amorphous SiO2 slab terminated with OH at an areal density of 4.1 nm⁻², etch step (*O)3SiF + PF5(g) → (*O)2SiF2 + *OPF4 (PF5 breaking the Si-O back bond), attack on the 1.61 Å bond of the Si with pre-reaction bonds to F (1.56 Å) and O (1.61, 1.62, 1.63 Å), in a cell of 1.45 nm²
functional: r2SCAN+rVV10
remark: this method missed its lab check on barriers; one patch of a glass that a learned potential made; one site of one small amorphous model; the surface is metastable, as it has a lower form
energy barrier from the adsorbed reactants to the transition state: 1.21 eV
E_TS (relative to separated reactants): 0.51 eV
E_a,rev: 0.74 eV
overall E_a (max. rise from any state to a later state): 1.21 eV

(2×1) Si(100) with F on every dimer atom, one each, etch step (*Si)SiF3 → *SiF + SiF2(g) (SiF2 leaving; once the site has reacted with 2 F2), lateral cell area of 1.18 nm²
functional: HSE06-D3(BJ)//r2SCAN+rVV10
remark: r2SCAN+rVV10 missed its lab check on barriers
activation energy E_a: 2.21 eV
backward barrier from the adsorbed product state: 0.17 eV
maximum energy climb along the path through desorption, from any state to a later one: 2.40 eV